Calculated properties

Crystal & Space group & System & Method & Remark & ΔEf [eV] \\
\hline
WMoGe2Si2 & P4/mmm & neutral point defect V_Mo, 24-atom simulation cell, with respect to the elemental phases & DFT (PBEsol) & - & 2.95 \\
AlPS4 & C2/m & neutral point defect P_i, 48-atom simulation cell, with respect to the elemental phases & r2SCAN+D3(BJ) & - & 2.49 \\
TaWV2S8 & P-6m2 & neutral point defect H_i, 36-atom simulation cell, with respect to the elemental phases & r2SCAN+D3(BJ) & doubtful & 0.12 \\
Na2AgPbCl6 & R3 & neutral Cl vacancy (site 1 of 2), 30-atom cell, from the pure elements & DFT (LDA) & doubtful: it includes the strain energy of another functional's geometry & 1.25 \\
Ag12CuIn3 & P4/mmm & neutral point defect V_Ag (site 4 of 5), 32-atom simulation cell, with respect to the elemental phases & DFT (r2SCAN) & - & 0.65 \\
NbVB & I4/mmm & neutral point defect Vac_B, 30-atom simulation cell, with respect to the elemental phases & PET-OMat-S (machine-learned potential) & - & 3.06 \\
HfZrSn2O8 & Pm & neutral point defect V_O (next to 2 Sn and 1 Zr), 24-atom simulation cell, with respect to the elemental phases & DFT (LDA) & doubtful: it includes the strain energy of another functional's geometry & 4.26 \\
KCdN3O6 & R3 & neutral point defect V_N, 33-atom simulation cell, with respect to the elemental phases & hybrid DFT (HSE06) & - & 1.20 \\
Sn3PtS6Se2 & P3m1 & neutral point defect Pt_S (site 2 of 6), 36-atom simulation cell, with respect to the elemental phases & DFT (r2SCAN) & doubtful: it includes the strain energy of another functional's geometry & 1.26 \\
Y5InSe4 & I4/m & neutral point defect Y_i, 30-atom simulation cell, with respect to the elemental phases & DFT (PBEsol) & - & 4.50 \\
Y4Au3Zn & P4/mmm & neutral Au-on-Zn antisite, 32-atom cell, from the pure elements & DFT (PBEsol) & - & -0.90 \\
Ge5S2Se2Te & R3m & neutral S vacancy (site 1 of 2), 40-atom cell, from the pure elements & PET-OMat-S (machine-learned potential) & - & 2.04 \\
Ni3Sn4 & R-3m & neutral point defect Ni_Sn (6-fold site), in the tin-rich limit, using a cell of 28 atoms & hybrid DFT (HSE06) & doubtful: it includes the strain energy of another functional's geometry & 3.07 \\
SnGe12Si3 & Pm & neutral Si vacancy (site 3 of 3), 32-atom cell, from the pure elements & DFT (r2SCAN) & - & 1.49 \\
Pt2Ni3Al5 & P4/mmm & neutral Ni vacancy (8-fold site), 40-atom cell, from the pure elements & vdW-DF2 & doubtful: it includes the strain energy of another functional's geometry & 0.50 \\
Ga5Al2As4Sb3 & P1 & neutral point defect V_As (site 2 of 4), 42-atom simulation cell, with respect to the elemental phases & DFT (LDA) & doubtful: it includes the strain energy of another functional's geometry & 3.22 \\